Simulation summary

| compound | symmetry | method | formation energy [eV/atom] |
|---|---|---|---|
| monoclinic Sc6Sb5Te | #12 | DFT (r2SCAN) | -1.18 |
| TaNiAs | Pnma | r²SCAN+rVV10 | -0.48 |
| hexagonal DyAuSn | #186 | DFT (r2SCAN) | -0.92 |
| tetragonal Ag2CdGeTe4 | #82 | DFT (r2SCAN) | -0.22 |